Simulation summary

Compound	Case	Functional	Remark	Result
the reaction Rh(CH2CHCH2)(CO)2* + O* → Rh(CH2CHCH2)(CO)* + CO2* on Rh(211) precovered with 7.5 O per nm²	1.07 nm² cell	harmonic transition-state theory on rev-vdW-DF2	this method missed its lab check on clean surfaces' barriers; the layer rearranges into a higher form than its reference, and a lower one may exist; the barrier may be too low, as DFT didn't follow the whole path; DFT didn't follow the whole path; may be too fast, as any rise to the separated fragments isn't counted	log₁₀(k1/s⁻¹), forward step, per site with θ = 1 for each adsorbed reactant, T = 200 °C -0.9; log₁₀(k1/s⁻¹), forward step, per site with θ = 1 for each adsorbed reactant, T = 300 °C 1.5; log₁₀(k1/s⁻¹), forward step, per site with θ = 1 for each adsorbed reactant, T = 400 °C 3.3
(101) face of alpha-cristobalite SiO2 carrying 4.9 hydroxyls per square nanometre as single silanols	C atom (in a molecule with no bond to the surface; bonded to 2 H, N and C) of intact adsorbed HNEtMe, 0.61 nm⁻² coverage	HSE06 ΔSCF on r²SCAN+rVV10 geometries	not checked against measurements; at best metastable, as a reacted form is lower	core-level C 1s binding-energy shift (relative to C bonded to 2 H, N and C in gaseous HNEtMe) 0.31 eV
baddeleyite-type HfO2	N_i-Ti_Hf associate, charge 0, spin 1/2, about C1 symmetry, nucleus: O with 1 N at 1.32 Å, 1 Ti at 1.94 Å and 2 Hf at 2.54 to 2.81 Å, part of the defect, 1.32 Å from the atom with the most spin	HSE	this charge is never the stable one	integrated p spin density inside the atomic PAW sphere 0.299 electrons
gas-phase dissociative electron attachment e⁻ + SiCl3(iPr-amd) → SiCl2(iPr-amd) + Cl⁻	iPr-amd: N,N'-diisopropylacetamidinato	B2GP-PLYP-D3(BJ)//ωB97X-D3(BJ)	not checked against measurements	minimum energy thermochemically required for the reaction at 0 K 0.97 eV
gold at a Σ = 17 (410)[001] symmetrical tilt boundary in an fcc copper bicrystal	one solute per 0.79 nm² of boundary area	r²SCAN	only its sign was checked against measurements	Rice-Wang embrittlement energy per solute atom, signed negative for embrittlers and positive for cohesion enhancers, solute at its lowest-energy site on either fracture surface 0.06 eV; change in ideal work of separation per area, solute in its most stable free-surface site on either side 0.01 J m-2
Cu at the Σ5 symmetric tilt grain boundary with [001] tilt axis and (310) GB plane in bcc Ta	Ta substitutional site, 0.8 Å off the boundary plane, 1 solute/1.04 nm²	r²SCAN	this method missed its lab check	segregation energy relative to a substitutional site in bulk Ta (negative = favorable segregation) -0.81 eV
S interface diffusion at the Cu(111) ∥ Ru(0001) CSL interface	coincidence lattice with 13:12 surface cells, θ = 16.1°, ε(Ru) = -2.7%, -2.7%	GGA-PBEsol	the same calculation in r2SCAN missed its lab check; an idealized interface	migration energy of the S–vacancy pair on Cu sites along [-101] 1.20 eV; migration energy of the S–vacancy pair on Cu sites along [1-21] 1.20 eV; S interstitial(cy) migration barrier along [-101] 1.22 eV; S interstitial(cy) migration barrier along [1-21] 1.22 eV
dissociation of Cl from adsorbed SiCl3OC(CH3)(CHC(CH3)(O)), leaving SiCl2OC(CH3)(CHC(CH3)(O))* with Cl* also adsorbed, on the Co/Si-terminated (110) facet of CoSi2	-	harmonic transition-state theory on rev-vdW-DF2	this method missed its lab check on barriers; DFT didn't follow the whole path	log10(k_rev/s⁻¹) at 300 °C, per site at unit coverages 0.4; log10 of the reactive sticking coefficient at 300 °C 0.0